Computed values

[r2SCAN] Pd2Li3H4 (space group I4/mmm): ΔEf = -0.4 eV/atom